First-principles data

Within AM05+SOC, Co<sub>2</sub>Al<sub>3</sub> (space group #139) is found to have a density of states within about 0.2 eV of the Fermi level of 0.518 states/eV per atom, a largest spin moment on one atom of 0.500 μB and a largest orbital moment on one atom, in size of 0.024 μB.